Simulation summary

HSE06 run on HfTa2WC4 (P2/m) (remark: doubtful: the cell and its end members may not have kept one structure) finished: mixing energy relative to Ta3WC4 and Hf3WC4 in the R-3m structure = -21.75 meV per atom
PBEsol run on RbCuO2 (C2/c), Ba(Rb), 1 of 8 replaced finished: substitutional energy = -2.50 eV
vdW-DF3-opt1 run on Ti4CoBi2 (I4/mcm), (101) surface, 10.9 Å film (remark: doubtful: it includes the strain energy of another functional's geometry) finished: specific surface energy = 1.75 J/m²
r2SCAN run on TiNbWAl5 (P4/mmm), Re substituting for W, 1 in 4 finished: substitutional energy = 0.11 eV
PET-OMat-S (machine-learned potential) run on Ca3Ni4Si4 (I-43m), neutral Ni-on-Si antisite, 33-atom cell, from the pure elements finished: ΔEf = 1.59 eV
r2SCAN run on AgSbS(1 0 0) surface (Pnma), 18.5 Å thick finished: computed band gap Eg = 0.43 eV
HISS run on InAl3N4 (P21), C substituting for N (site 1 of 4), 1 in 16 finished: computed energy gap between occupied and unoccupied states = 2.383 eV, total spin moment ms of the cell = 1 μ_B, maximum spin magnetic moment on a single atom = 0.483 μ_B
PBEsol run on LaRhSi2(0 0 1) surface (Cmcm), 6.3 Å thick finished: work function Φ = 3.85 eV
r2SCAN run on HfNbPd(1 0 0) surface (P4/nmm), 5.1 Å thick finished: mean distance to the closest neighbouring atom = 2.681 angstrom, height difference between the highest and lowest nuclei in the film = 3.293 angstrom, smallest interatomic separation = 2.647 angstrom
vdW-DF-cx run on LaPtAuAl5(0 1 0) surface (Imm2), 10.9 Å thick finished: computed band gap Eg = 0.00 eV
r2SCAN run on La2Ir5Ni5 (Pmmm), Co substituting for Ir (next to 4 Ir and 4 Ni), 1 in 10 finished: substitutional energy = 1.04 eV
r2SCAN run on CaHSBr (P63mc) finished: computed band gap Eg = 4.65 eV
PBEsol run on Zr2Pd9Cu (P4/mmm), Cu(Pd)⁰ (site 2 of 4), 24-atom supercell finished: DOS within ~0.4 eV of EF = 0.546 states/eV per atom
SevenNet-l3i5 (machine-learned potential) run on Ni2CuAl2 (P3m1) finished: elastic stiffness coefficient c44 = 39.62 GPa, Hill-averaged Poisson ratio = 0.356, longitudinal wave velocity of the polycrystalline aggregate = 5.936 km s⁻¹, transverse wave speed cT in a polycrystalline solid = 2.804 km s⁻¹, ΘD (elastic) = 394.8 K
PET-OMat-S (machine-learned potential) run on BeHg3Zn2Te6 (Cm), Cl(Te) (next to 1 Hg and 3 Zn), 1 of 18 replaced finished: substitutional energy = -0.54 eV
LDA run on Tl5BiSe4(1 1 0) surface (C2/m), 8.3 Å thick finished: ionization energy = 4.93 eV